First-principles data

## tetragonal GaBi (No. 87), at 4 GPa
r²SCAN results
lattice constant a: 11.05 Å
lattice constant c: 3.186 Å
density: 9.513 g/cm³
mean distance to the nearest neighbour: 2.849 Å
shortest distance from Bi to its first shell of neighbours: 2.939 Å
longest distance from Bi to its first shell of neighbours: 3.763 Å

## monoclinic HfZrPtTe6 (No. 8)
r2SCAN+rVV10 results
shear modulus (Hill average): 17.40 GPa
Young's modulus (Hill average): 43.37 GPa
Poisson's ratio (Hill average): 0.246

## tetragonal GdNi2P2 (No. 139), +0.8% uniaxial strain along [100]
PBEsol+DMFT results
largest lasting moment of a d shell in the paramagnet: 0.025 μB
largest instantaneous moment of a d shell: 0.967 μB
mass enhancement of the quasiparticles: 1.148

## tetragonal Cu2SrSnSe4 (No. 121)
HSE06 results
volume: 25.5 Å³/atom

## rhombohedral V3Ta4 (No. 148)
r²SCAN results
density: 12.90 g/cm³
mean distance to the nearest neighbour: 2.712 Å
lattice constant a: 11.92 Å
lattice constant c: 5.504 Å
mean distance from the Ta site to its 8 nearest neighbours: 2.762 Å

## BaNiPb3 (I4mm)
r²SCAN results
theoretical band gap: 0.00 eV

## tetragonal ordered InP0.5Sb0.5 (No. 115), at 1.5 GPa
PBEsol results
remark: doubtful
density of states within about 0.2 eV of the Fermi level: 0.384 states/eV per atom

## monoclinic ordered Y2S0.5Te2.5 (No. 12)
r²SCAN results
density of states within about 0.2 eV of the Fermi level: 0.089 states/eV per atom

## orthorhombic V2Co3Ni3 (No. 47)
PBEsol results
net magnetic moment: 0.08 μB/atom

## rhombohedral BaZnGe2O6 (No. 148)
WC results
bulk modulus: 107 GPa

## tetragonal IrGa4Al (No. 140), -1.2% biaxial strain in the (001) plane
N12 results
volume: 15.8 Å³/atom

## tetragonal CaCrO2 (No. 123)
TPSS results
remark: not the ground state
density of states within about 0.2 eV of the Fermi level: 0.540 states/eV per atom
mean Fermi velocity: 2.544 10⁵ m/s
largest spin moment on one atom: 2.720 μB

## orthorhombic Cs2AuAs (No. 63)
SG4 results
hole mass (harmonic mean over directions): 0.831 m_e

## cubic Cs2PoI6 (No. 225)
PBEsol results
remark: without LO-TO splitting
highest zone-center phonon frequency: 141 cm-1

## tetragonal Na2O (No. 141)
RPA@r2SCAN results
formation energy: -1.18 eV/atom
expt.: Na2O (Fm-3m): formation enthalpy -414.22 kJ/mol (298.15 K)

## orthorhombic YNiMn (No. 51)
HISS results
theoretical band gap: 0.00 eV